Crystal & Space group & System & Theory & Surface energy [J/m²] \\
\hline
A15 SnTa₃ & - & (110) surface plane & r²SCAN & 2.22 \\
HgMg₃Te₄ & No. 121 & (001) surface plane & r²SCAN+rVV10 & 0.43 \\
VTi₅C₃ & No. 12 & (102̄) surface plane & r²SCAN & 2.08 \\
Rb2DyP5O15 & Cc & (11-1) surface & r²SCAN & 0.59 \\